1. ordered W0.5Mo0.5Si2 in P21/m: r²SCAN density of states within about 0.4 eV of the Fermi level 0.095 states/eV per atom
2. VCr3Te6 in R-3: PBE density of states within about 0.4 eV of the Fermi level 0.400 states/eV per atom, spin polarisation near the Fermi level 58.10 %, largest spin moment on one atom 3.091 μB
3. WSiC2 in R3m, neutral C vacancy (3-fold site), 28-atom cell: PBEsol density of states within about 0.4 eV of the Fermi level 0.333 states/eV per atom
4. ordered Zr0.8Ti0.2N in R-3m, S incorporated on the N sublattice (site 2 of 3), S doping level: 6.67%: TPSS density of states within about 0.4 eV of the Fermi level 0.370 states/eV per atom
5. ordered Ta0.5Nb0.5Ru in P4/mmm, W incorporated on the Ta sublattice, 1 in every 8 substituted: PBE density of states within about 0.4 eV of the Fermi level 0.868 states/eV per atom
6. D03 Fe3Si, Al incorporated on the Si sublattice, 1 in every 8 substituted: PBEsol density of states within about 0.4 eV of the Fermi level 0.859 states/eV per atom, spin polarisation near the Fermi level 8.87 %, net spin moment of the cell 39.41 μB, largest spin moment on one atom 2.451 μB
7. ordered Sn0.5Ge0.5 in Imm2, As incorporated on the Ge sublattice (site 2 of 5), As doping level: 10%: LDA density of states within about 0.4 eV of the Fermi level 0.198 states/eV per atom
8. TaWMo2Se8 in Pmm2: GFN1-xTB (tight binding) density of states within about 0.4 eV of the Fermi level 0.303 states/eV per atom
9. BaNbO3 in Pm-3m: SCAN density of states within about 0.4 eV of the Fermi level 0.236 states/eV per atom
10. Ge5C in P-1, neutral Ge monovacancy (site 2 of 5), cell size N_atoms = 24: PBE+rVV10L density of states within about 0.4 eV of the Fermi level 0.232 states/eV per atom
11. In2SbBi, Sn incorporated on the Bi sublattice (site 2 of 3) in a sheet, 1 in every 6 substituted: r²SCAN (remark: doubtful) density of states within about 0.4 eV of the Fermi level 0.326 states/eV per atom
12. TiNbRu4Al2 in P4/mmm, Si incorporated on the Al sublattice (site 1 of 2), 1 in every 8 substituted: PBEsol density of states within about 0.4 eV of the Fermi level 0.552 states/eV per atom
13. ordered In0.75Ga0.25P0.25Sb0.75 in Amm2: PBEsol density of states within about 0.4 eV of the Fermi level 0.131 states/eV per atom, energy of mixing from Ga4PSb3 and In4PSb3 in the Amm2 structure 42.48 meV/atom
14. ordered CuAl0.5In0.5F4 in Immm: PBE (remark: doubtful) density of states within about 0.4 eV of the Fermi level 0.207 states/eV per atom, spin polarisation near the Fermi level -26.78 %
15. ScTiH4 in R-3m, Zr substituting for Ti, 1 in 4: PBE density of states within about 0.4 eV of the Fermi level 0.309 states/eV per atom
16. L21-TiNi2Al: PBEsol density of states within about 0.4 eV of the Fermi level 0.766 states/eV per atom
17. Mn in Fm-3m: r²SCAN density of states within about 0.4 eV of the Fermi level 1.322 states/eV per atom
18. Ta4NbN5 in P-6m2, neutral N vacancy (site 3 of 3), 40-atom cell: PBEsol density of states within about 0.4 eV of the Fermi level 0.166 states/eV per atom
19. CSi3 in P2/m: PBEsol density of states within about 0.4 eV of the Fermi level 0.161 states/eV per atom
20. Ba2FeNbO6 in P4/mmm, Cl incorporated on the O sublattice (next to 1 Fe and 1 Nb), Cl doping level: 8.33%: PBEsol (remark: not the ground state) density of states within about 0.4 eV of the Fermi level 0.236 states/eV per atom, spin polarisation near the Fermi level -60.45 %, net spin moment of the cell 7.717 μB, largest spin moment on one atom 3.426 μB
21. Si2CGe in Cm, As incorporated on the Ge sublattice (site 1 of 2), As doping level: 12.5%: PBEsol density of states within about 0.4 eV of the Fermi level 0.151 states/eV per atom
22. full-Heusler MnNi2Sb, Pd incorporated on the Ni sublattice, 1 in every 16 substituted: PBEsol density of states within about 0.4 eV of the Fermi level 0.569 states/eV per atom, spin polarisation near the Fermi level -12.37 %, net spin moment of the cell 31.03 μB, largest spin moment on one atom 3.518 μB
23. PtSeS in P3m1: rev-vdW-DF2 density of states within about 0.4 eV of the Fermi level 0.224 states/eV per atom
24. Co2NiSi6 in I4/mmm, neutral Si monovacancy (next to 4 Co), cell size N_atoms = 45: PBE+rVV10L density of states within about 0.4 eV of the Fermi level 0.282 states/eV per atom
25. YTaW4 in F-43m, Zr incorporated on the Ta sublattice, 1 in every 4 substituted: PBEsol density of states within about 0.4 eV of the Fermi level 0.542 states/eV per atom
26. Ga4Al2N5P in P3m1, Zn incorporated on the Al sublattice (next to 4 N), 1 in every 8 substituted: r²SCAN density of states within about 0.4 eV of the Fermi level 0.035 states/eV per atom
27. ordered Ta0.5Nb0.5MoAl6 in Pmmm: LAK (remark: doubtful: the cells may differ in a second way, such as a distortion that only some of them made, so their differences needn't come from the stated change) density of states within about 0.4 eV of the Fermi level 0.355 states/eV per atom
28. HfTaSe4, Cl incorporated on the Se sublattice (next to 1 Hf and 2 Ta) in a sheet, Cl doping level: 4.17%: PBE density of states within about 0.4 eV of the Fermi level 0.302 states/eV per atom
29. SnSi4Ge2C3 in Cm: r²SCAN density of states within about 0.4 eV of the Fermi level 0.099 states/eV per atom
30. Fe3NiP2 in Pmn21: r²SCAN density of states within about 0.4 eV of the Fermi level 0.445 states/eV per atom, spin polarisation near the Fermi level -27.97 %, largest spin moment on one atom 2.006 μB
31. IrCu7 in P4/mmm, neutral Cu monovacancy (site 1 of 4), cell size N_atoms = 32: PBEsol density of states within about 0.4 eV of the Fermi level 0.537 states/eV per atom
32. Nb2CSn MAX phase in P63/mmc, As incorporated on the Sn sublattice, 1 in every 8 substituted: PBEsol density of states within about 0.4 eV of the Fermi level 0.473 states/eV per atom